Simulation summary

* 4H-SiC, B-Ga pair (B_Si–Ga_Si), 4H polytype, charge 0, C1 symmetry, atom: the defect's B, with 3 C as neighbours: DFT (r2SCAN) single-atom (Einstein) wavenumber (stiffest axis, with all other atoms held) 711 cm-1, single-atom (Einstein) wavenumber (middle axis, with all other atoms held) 656 cm-1, single-atom (Einstein) wavenumber (softest axis, with all other atoms held) 419 cm-1